monoclinic O7 Si2 Sr1 Zr1 (C2), +1% biaxial strain in the (001) plane by r2SCAN -> lattice constant a 7.105 Å, lattice constant b 8.846 Å, lattice constant c 4.639 Å, density 4.018 g/cm³, mean distance to the nearest neighbour 1.738 Å, shortest distance from Zr to its first shell of neighbours 2.071 Å
tetragonal Hg1 Pt1 Ti1 (P4/nmm), +3.6% shear strain between [100] and [001] by r2SCAN -> mean distance to the nearest neighbour 2.730 Å, shortest distance from Pt to its first shell of neighbours 2.615 Å, longest distance from Pt to its first shell of neighbours 2.970 Å
CsMgBeF5 (P1) by PET-MAD-S 1.6 (machine-learned potential) -> shear modulus (Hill average) 8.26 GPa, Young's modulus (Hill average) 21.12 GPa, Poisson's ratio (Hill average) 0.279, longitudinal speed of sound in a polycrystal 2.990 km/s, transverse speed of sound in a polycrystal 1.656 km/s, elastic Debye temperature 209.6 K
orthorhombic Ca1 Co1 Cu1 La1 (Amm2) by AM05 -> density of states within about 0.2 eV of the Fermi level 0.759 states/eV per atom
tetragonal N3 Ru2 Zr1 (P4/mmm) by PBEsol -> computed band gap 0.00 eV
cubic Cr1 Cu3 (Pm-3m) by r2SCAN (remark: not the ground state) -> net moment 1.10 μB/atom
RbNa2Bi (Fm-3m) by r2SCAN (remark: doubtful: two programs disagree under PBEsol) -> volume 32.0 Å³/atom
orthorhombic Ag1 Cu1 Fr2 S4 Ti1 (C222) by TM -> volume 26.3 Å³/atom
TiNbGaAl (Pmmm), +2% biaxial strain in the (100) plane, other dimensions held by HSE06 -> mean Fermi velocity 6.128 10⁵ m/s, energy relative to the unstrained cell 11.98 meV/atom, mean in-plane stress, positive in tension 5.608 GPa
orthorhombic Si2 Ta3 Ti1 (Fmm2) by LDA (remark: doubtful: it includes the strain energy of another functional's geometry) -> energy of formation -0.63 eV/atom
monoclinic C2 Ca1 N2 Se2 (C2/c) by BLYP -> computed band gap 3.17 eV
Tl2HSBr (P4mm) by PET-OMat-S (machine-learned potential) -> lowest optical phonon at the zone centre (negative if imaginary) -119.8 cm⁻¹